Simulation summary

Within transition-state theory on rev-vdW-DF2//r2SCAN+rVV10, the reaction B-N-H* + BCl3 → B-N-BCl2* + HCl (next cycle's ligand exchange; following N-H* + BCl3 → N-BCl2* + HCl and then N-BCl2* + NH3 → N-BCl(NH2)* + HCl and then N-BCl(NH2)* + NH3 → N-B(NH2)2* + HCl; the grafted B is bonded to one NH of the surface) on NH₂/NH-terminated β-Si₃N₄(0001) (6.0 and 6.0 nm⁻², respectively) (computational cell spanning 1.50 nm^2) (remark: r2SCAN+rVV10 missed its lab check on barriers; the products lie above the transition state) is found to have a log10 of the rate constant (s⁻¹) for reaction from the adsorbed state at 100 °C of 9.9, a log10 of the rate constant (s⁻¹) for reaction from the adsorbed state at 200 °C of 10.6, a log10 of the rate constant (s⁻¹) for reaction from the adsorbed state at 300 °C of 11.0 and a log10 of the rate constant (s⁻¹) for reaction from the adsorbed state at 400 °C of 11.2.
Within r2SCAN-D4/SMD//B3LYP-D4 with no outer waters, the aqueous conversion of [MoO(C2H6O7P2)(OH)(H2O)2] (distorted octahedral, doublet, ligand bound by 2 phosphoryl O, protonated at alcohol O and phosphoryl O ×2) to [MoO(C2H6O7P2)(OH)(H2O)] (trigonal bipyramidal, doublet, ligand bound by 2 phosphoryl O, protonated at alcohol O and phosphoryl O ×2) (balanced by liquid water; ligand, in any protonation state: 1-hydroxyethane-1,1-diphosphonate) (remark: not checked against measurements) is found to have a standard Gibbs energy change at 25 °C of -4.4 kJ/mol.